* Sc4Zn3Al [No. 166]: DFT (r2SCAN) formation energy -0.45 eV/atom
* Li3Rh6Si2Ge [No. 71]: PET-MAD-S 1.6 (machine-learned potential) formation energy -0.80 eV/atom
* CdSnSTe [No. 8]: BEEF-vdW formation energy -0.38 eV/atom
* SnCdSeTe [No. 186]: rVV10 formation energy -0.28 eV/atom